We ran HSE06 on Hg4BeSe3TeS [C2, no. 5] and found that its calculated band gap E_g is 0.47 eV. We ran HSE06 on Ba2UMnS5O [I4mm] (remark: doubtful: it includes the strain energy of another functional's geometry) and found that its heat of formation is -1.96 eV per atom. We ran HSE06 on BiSnCu2Au2 [I4mm, no. 107] and found that its density of states within about 0.4 eV of the Fermi energy is 0.293 states/eV per atom. When InAgS2O8 [C2/m, no. 12] is calculated with HSE06, the conduction-band effective mass is 0.50 m_0. We ran PBEsol on a neutral missing phosphorus atom in Fe4ZrP2 [P42/mnm, no. 136] (28-atom cell, from the pure elements) and found that its energy of formation is 4.25 eV. When the (110) surface of CaCuBi [F-43m] (9.3 Å film) is calculated with r2SCAN (remark: doubtful: it includes the strain energy of another functional's geometry), the specific surface energy is 0.78 J m⁻². We ran BLYP on an yttrium-on-tantalum substitution in Ta2O5 [Pmmn, no. 59] (12.5% Y) (remark: doubtful: the moment doesn't fit the electron count, so bands are partly filled on this k-mesh) and found that its net spin magnetization integrated over the cell is 1.299 μ_B and its largest atomic spin magnetic moment is 0.524 μ_B. When Al2InSb3 [Imm2, no. 44] is calculated with TPSS, the calculated lowest direct band-gap energy E_dir is 1.000 eV. We ran BLYP on a neutral missing aluminum atom in SnAlMn4C2 [P-6m2, no. 187] (32-atom cell) (remark: not the ground state; doubtful) and found that its net spin magnetization integrated over the cell is 34.32 μ_B. When a neutral Cu vacancy (next to 10 Cu and 2 Rh) in RhCu7 [Fm-3m] (32-atom cell, Rh-rich) is calculated with PBEsol, the energy of formation is 1.52 eV. We ran HSE06 on the (010) surface of RbAgHgSe2 [C2/m] (6.6 Å film) and found that its calculated lowest direct band-gap energy E_dir is 1.924 eV. We ran HSE06 on SrCa4S5 [C2/m] and found that its calculated widest band gap in the vicinity of the Fermi level is 3.413 eV and its calculated HOMO-LUMO energy gap ΔE_HL is 3.413 eV. When the LaSbO4(001) surface [I41/a, no. 88] (11.6 Å film) is calculated with HSE06, the mean nearest-neighbour distance is 1.980 Å, the extent of the slab's atomic coordinates along the surface normal is 10.65 Å and the minimum atomic pair distance r_min is 1.875 Å. When Sn4Au2PdCo [C2/m, no. 12] is calculated with TASK, the density of states within about 0.2 eV of the Fermi energy is 0.455 states/eV per atom. We ran PBEsol on the ZrHfN2(001) surface [Pmmn, no. 59] (16.3 Å film) and found that its density of states within about 0.2 eV of the Fermi energy is 0.322 states/eV per atom. We ran PBEsol on Hf2ZrVN4 [R3m] and found that its density of states within about 0.4 eV of the Fermi energy is 0.487 states/eV per atom.